First-principles data

At the HISS level, P on Si's site with added H near the interface of nitrided SiO2 on 4H-SiC(11-20) (2.2 Å into the 4H-SiC from interface 1) (remark: one site in one model; shallow levels aren't counted; its depth differs with its charge) shows an equilibrium defect charge at EF − EV = 0, referenced to the 4H-SiC valence band of 2 e and a q(EF = EC), 4H-SiC of 0.00 e.